With DFT (LDA), we obtain for AlAsS4 in No. 82 (remark: doubtful: it relaxed to a cell whose proportions differ from the given one's by over 8%) an average volume per atom of 21.8 A^3/atom. With DFT (PBEsol), we obtain for Y2Pt2Bi intermetallic in No. 127 an average volume per atom of 22.1 A^3/atom.